Calculated properties

Formula & Space group & System & Theory & Remark & Result \\
\hline
PtBr2I2 & C2/m, No. 12 & Se_Br center, on 1 of 10 sublattice sites & r2SCAN+rVV10 & - & substitutional energy 1.61 eV \\
ZrScSe & - & (101)-cut slab, ~10 Å thick, indexed on the ordered crystal's axes, outermost Sc replaced by Y & DFT-PBEsol & - & calculated VBM–CBM gap 0.00 eV \\
AlGa7Te2Se6 & P3m1, No. 156 & Cd_Ga center (site 3 of 7), on 1 of 28 sublattice sites & DD-RSH-CAM & - & calculated largest energy gap near the Fermi level 1.014 eV; calculated energy gap between occupied and unoccupied states 0.382 eV; highest spin magnetic moment among all atomic sites 0.114 μB \\
Pt2SSeTe2 & P-3m1, No. 164 & - & rSCAN & - & near-Fermi-level density of states (DOS, window half-width ≈ 0.4 eV) 0.384 states/eV per atom \\
ZnCaBa & I4mm, No. 107 & - & r2SCAN+SOC & - & near-Fermi-level density of states (DOS, window half-width ≈ 0.2 eV) 0.980 states/eV per atom; mean magnitude of the group velocity on the Fermi surface 3.568 10⁵ m/s \\
Ga3ZnPt4La2 & P-4m2, No. 115 & Pt_Ga (q = 0) center (5-fold site), vs. pure elements, 30 atoms/cell & PET-OMat-S (machine-learned potential) & - & defect formation energy 0.47 eV \\
InSrP(1 1 0) slab & P4/nmm, No. 129 & slab thickness = 9.1 Å & HSE12 & doubtful: it includes the strain energy of another functional's geometry & γ_surf 0.38 J/m^2 \\
Pb6Se5Te & C2/m, No. 12 & - & HISS & - & calculated VBM–CBM gap 0.96 eV \\